DFT results

When gaseous S(OH)2⁺ (doublet, cation of: dihydroxosulfur) is calculated with ωB97X-D3(BJ), the shortest S–O bond length (central atom to ligand) is 1.541 Å, the center-to-ligand d_max(S–O) is 1.566 Å and the O–S–O angle is 102 °.
We ran PBEsol on r2SCAN geometries on H in an interstitial site at the intrinsic (111) stacking fault in InSb in F-43m (charge state +1) (remark: not checked against measurements) and found that its minimum segregation energy over sites in the planar fault, for the side of the polar fault on which the defect has the lower energy, negative if bound to the fault is -0.039 eV.